DFT results

Formula, Case, Theory, Remark, Bader charge of the reacting Si atom at the transition state [e], Bader charge of the reacting O atom at the transition state [e], Bader charge of the reacting Cl atom at the transition state [e], Bader charge of the reacting H atom at the transition state [e]
amorphous SiO2 surface bearing 1.4 free OH groups per square nanometer, "etch step (*O)3SiF + HCl(g) → (*O)2SiClF + *OH (HCl breaking the Si-O back bond), site: Si, initial bonds: F 1.58 Å, O 1.63 Å, O 1.63 Å, O 1.65 Å, bond broken: 1.65 Å, cell area: 1.45 nm²", r2SCAN+rVV10, "one patch of a glass that a learned potential made; one site of one small amorphous model; other bonds change too; the surface is metastable, as it has a lower form; charges from the smooth valence density", 3.18, -1.53, -0.67, 0.64